According to AK13, Be<sub>4</sub>AgLiNa<sub>2</sub>Sb<sub>4</sub> (C2/m) has a harmonic mean of the directional hole effective masses of 0.459 m0. At the PBEsol+SOC level, Au<sub>4</sub>Se<sub>4</sub>Br<sub>3</sub>Cl (P1) (remark: doubtful: it includes the strain energy of another functional's geometry) shows a formation energy of -0.16 eV per atom. At the PET-OMat-S (machine-learned potential) level, PbCaTe<sub>2</sub> (R-3m) shows a shear modulus (VRH average) of 21.20 GPa, a polycrystalline Young's modulus (Hill) of 53.38 GPa, an elastic stiffness c11 of 61.77 GPa, an elastic stiffness c12 of 19.00 GPa, an elastic stiffness c13 of 28.14 GPa and an elastic stiffness c33 of 58.44 GPa. According to B1WC, SnHfS<sub>2</sub>Se<sub>2</sub> (Pm) (remark: doubtful: the step to a band edge, which was taken from another method's bands, may not hold here) has a calculated minimum direct energy gap of 1.226 eV. At the HSEsol level, Ni<sub>6</sub>Ge<sub>2</sub>Si (P-6) (remark: doubtful: it relaxed to a cell whose proportions differ from the given one's by over 8%) shows a density of states N(E) averaged over approximately E<sub>F</sub> ± 0.2 eV of 0.187 states/eV per atom. According to HSE06, chalcopyrite AlCuS<sub>2</sub> (+3% (110) biaxial strain) has a calculated energy band gap of 2.93 eV. Experiment gives unstrained AlCuS2 (I-42d) a band gap of 3.45 eV. At the LDA level, Na2InSbI3Br3 (P1) shows an E<sub>mix</sub> (ref. Na<sub>2</sub>InSbI<sub>6</sub> and Na<sub>2</sub>InSbBr<sub>6</sub>, both R3) of 6.648 meV per atom. At the PBEsol level, AuCuGa2O4 (P-6m2) (at 4 GPa) shows a calculated minimum direct energy gap of 1.491 eV. At the vdW-DF3-opt1 level, SrMgSe2 (R-3m) (+1% biaxial strain in the (0001) plane) shows a calculated energy band gap of 2.17 eV. According to r2SCAN, Ag7AuSn2Sb2 (Fmm2) has a density of states N(E) averaged over approximately E<sub>F</sub> ± 0.4 eV of 0.306 states/eV per atom, an ω<sub>max</sub>(Γ) of the simulation cell of 144.1 cm-1 and an E<sub>mix</sub> (ref. Ag<sub>4</sub>SnSb and Au<sub>4</sub>SnSb, both P4mm) of -5.310 meV per atom. According to PBEsol, GaPt<sub>2</sub>La (R-3m) has a bulk resistivity at room temperature of 18.2 μΩ-cm. According to rev-vdW-DF2, InLi<sub>2</sub> (I4/mmm) has a formation energy of -0.28 eV per atom.